DFT results

| formula | symmetry | system | method | remark | result |
|---|---|---|---|---|---|
| ZnInGaO₄ | R3m, #160 | Ge incorporated on the Zn sublattice, ordered model, charge +2, no free-carrier scattering, 1e20 defects/cm³ | r2SCAN + T-matrix and Boltzmann transport | this method missed its lab check on dopants that give free carriers; the real, disordered material conducts heat much less well | ⟨τ_ph-def⁻¹⟩ at 1.5 THz (mass difference only) 0.0076 ns⁻¹ |
| wurtzite GaN | P63mc | Cu on Ga's site, neutral, 2 unpaired electrons, 1e20 defects/cm³ | r2SCAN + T-matrix and Boltzmann transport | this method missed its lab check; leaves out scattering by the defect's spin or reorientation; rough, as its electronic state depends on the k-points | ⟨τ_ph-def⁻¹⟩ at 1 THz (mass difference only) 0.00036 ns⁻¹; ⟨τ_ph-def⁻¹⟩ at 1.5 THz (mass difference only) 0.0019 ns⁻¹; ⟨τ_ph-def⁻¹⟩ at 2 THz (mass difference only) 0.0062 ns⁻¹; ⟨τ_ph-def⁻¹⟩ at 3 THz (mass difference only) 0.038 ns⁻¹; ⟨τ_ph-def⁻¹⟩ at 4 THz (mass difference only) 0.21 ns⁻¹; ⟨τ_ph-def⁻¹⟩ at 6 THz (mass difference only) 1.2 ns⁻¹ |
| ZnTe | F-43m | Sn on Te's site, charge -2, no free-carrier scattering, 1e20 defects/cm³ | HSE06 (partly with r2SCAN force constants) + T-matrix and Boltzmann transport | the same calculation in r2SCAN missed its lab check on dopants that give free carriers; the change in the bonds probably reaches beyond the atoms calculated | ⟨τ_ph-def⁻¹⟩ at 0.5 THz (mass difference only) 0.00045 ns⁻¹; ⟨τ_ph-def⁻¹⟩ at 1 THz (mass difference only) 0.011 ns⁻¹; ⟨τ_ph-def⁻¹⟩ at 1.5 THz (mass difference only) 0.12 ns⁻¹; ⟨τ_ph-def⁻¹⟩ at 2 THz (mass difference only) 0.18 ns⁻¹ |
| 4H-SiC | - | W incorporated on the C sublattice, 4H polytype, hexagonal (h) C site, charge +3, 1 unpaired electron, W relaxed off the site, like an interstitial beside a vacancy, no free-carrier scattering, 1e20 defects/cm³ | r2SCAN + T-matrix and Boltzmann transport | this method missed its lab check on dopants that give free carriers; leaves out scattering by the defect's spin or reorientation | ⟨τ_ph-def⁻¹⟩ at 2 THz (mass difference only) 4.3 ns⁻¹; ⟨τ_ph-def⁻¹⟩ at 3 THz (mass difference only) 52 ns⁻¹; ⟨τ_ph-def⁻¹⟩ at 4 THz (mass difference only) 700 ns⁻¹; ⟨τ_ph-def⁻¹⟩ at 6 THz (mass difference only) 140 ns⁻¹; ⟨τ_ph-def⁻¹⟩ at 8 THz (mass difference only) 64 ns⁻¹; ⟨τ_ph-def⁻¹⟩ at 12 THz (mass difference only) 79 ns⁻¹ |
| diamond-cubic Ge | Fd3̄m, #227 | substitutional Te dopant, neutral, 1e20 defects/cm³ | r2SCAN + T-matrix and Boltzmann transport | this method missed its lab check; sensitive to a small gap between the defect's levels | ⟨τ_ph-def⁻¹⟩ at 0.5 THz (mass difference only) 0.0065 ns⁻¹; ⟨τ_ph-def⁻¹⟩ at 1 THz (mass difference only) 0.13 ns⁻¹; ⟨τ_ph-def⁻¹⟩ at 1.5 THz (mass difference only) 1.2 ns⁻¹; ⟨τ_ph-def⁻¹⟩ at 2 THz (mass difference only) 13 ns⁻¹; ⟨τ_ph-def⁻¹⟩ at 3 THz (mass difference only) 10 ns⁻¹; ⟨τ_ph-def⁻¹⟩ at 4 THz (mass difference only) 3.6 ns⁻¹ |
| zincite (ZnO) | - | Au incorporated on the Zn sublattice, charge +1, Au relaxed off the site, no free-carrier scattering, 1e20 defects/cm³ | HSE06 (partly with r2SCAN force constants) + T-matrix and Boltzmann transport | the same calculation in r2SCAN missed its lab check on dopants that give free carriers; the longest shear waves are probably too slow | ⟨τ_ph-def⁻¹⟩ at 0.5 THz (mass difference only) 0.047 ns⁻¹; ⟨τ_ph-def⁻¹⟩ at 1 THz (mass difference only) 0.93 ns⁻¹ |